| crystal | symmetry | case | theory | min. optical phonon freq. at Γ (imag. as negative) [cm-1] |
|---|---|---|---|---|
| BiInO3 | Pna21 | +0.5% biaxial strain in the (010) plane | GGA-PBEsol | 63.10 |